Task: estimate the r2SCAN+rVV10 result for a surface Rh atom (bonded to 9 Rh, and to I of the adsorbate; level with the adsorbate-free surface's top heavy atom; one of 9 alike) beside reacted SiI4 (split into ISi (on Rh) and 3 × I (on Rh)) on pristine Rh(111) (coverage 1.01 per nm²) (remark: other products may be lower).
Answer: shortest bond length Rh-Rh 2.64 Å, longest bond length Rh-Rh 2.77 Å and bond length Rh-I (to the adsorbate) 2.69 Å